Computed values

Zn solute at the (11-21)[1-100] symmetrical tilt grain boundary in hcp Ru, substitutional at a Ru site 0.7 Å from the GB plane, one solute per 0.84 nm²
functional: DFT-r2SCAN
remark: this method missed its lab check
E_seg relative to a substitutional site in bulk Ru (negative if bound): -0.61 eV